Calculated properties

ordered ZnGeSb0.5P1.5 (C2) by DFT (PBEsol) → theoretical bandgap energy 0.63 eV
Ru3Rh2CoAl6 (Immm), (0 0 1) facet, 6.3 Å thick film by HSE06 hybrid DFT → theoretical bandgap energy 0.00 eV
Au4AgSn (C2/m), (1 0 0) facet, 9.6 Å thick film by HISS → theoretical bandgap energy 0.00 eV
Rh2NiAl (Fm-3m), (110) surface, 8.3 Å film by DFT (PBEsol) → theoretical bandgap energy 0.00 eV